DFT results

| Compound | Space group | Case | Functional | Remark | Result |
|---|---|---|---|---|---|
| ZrNb2VN4 | Imm2 | (100) surface, 7.4 Å film | DFT (r2SCAN) | - | mean NN distance 2.061 Å; extent of the slab's atomic coordinates along the surface normal 6.042 Å; minimum atomic pair distance r_min 1.896 Å |
| TiNb₄C₄ | I4/m | neutral Ti on the Nb site, 36-atom cell | DFT (PBEsol) | - | average DOS within approximately ±0.4 eV of the Fermi level 0.418 states/eV per atom |
| In₇AlAs₅Sb₃ | Pm | substitutional Te on the As site (site 1 of 5), 1 in 10 | hybrid DFT (HSE06) | doubtful | energy of substitution 0.55 eV |
| Sr₃ZnPtO₆ | R3̄c | substitutional Mg on the Zn site, 1 in 4 | DFT (r2SCAN) | - | calculated widest band gap in the vicinity of the Fermi level 3.116 eV; calculated E_gap (HOMO-LUMO) 3.116 eV |
| MnAgIn₂Se₄ | I4̄2m | neutral Ag on the In site, 32-atom cell, from the pure elements | SevenNet-l3i5 (machine-learned potential) | - | defect formation energy 0.07 eV |
| Zr₃NbAl₁₂ | P4mm | neutral Zr on the Al site (site 1 of 8), 64-atom cell | DFT (PBEsol) | - | average DOS within approximately ±0.4 eV of the Fermi level 0.330 states/eV per atom |
| ZrTiS4 | - | sheet | hybrid DFT (HSE06) | - | valence band maximum below the vacuum level 6.76 eV |
| Ga₃Al₂N₂Sb₃ | Cm | - | hybrid DFT (HSE06) | - | average DOS within approximately ±0.4 eV of the Fermi level 0.082 states/eV per atom |
| BaMgAu2Al2 | P-3m1 | K substituting for Ba, 1 in 9 | DFT (PBEsol) | - | average DOS within approximately ±0.4 eV of the Fermi level 0.440 states/eV per atom |
| Ti₄Ga₅Sn(110) slab | P4/m | 9.0 Å film | hybrid DFT (HSE06) | - | workfunction 3.65 eV |
| Rb₄Li₄SeSTe₂ | I4mm | - | DFT (PBEsol) | - | volumetric mass density 3.649 g/cm3; mean NN distance 2.921 Å; lattice parameter a 6.620 Å; c-axis lattice parameter 15.28 Å; average distance from Se to its 4 nearest neighbors 2.749 Å; average distance from S to its 4 nearest neighbors 2.583 Å |
| Rb₂OsF₂Cl₄ | C2/m | - | r2SCAN+D3(BJ)-ATM | - | maximum spin magnetic moment on a single atom 1.134 Bohr magnetons |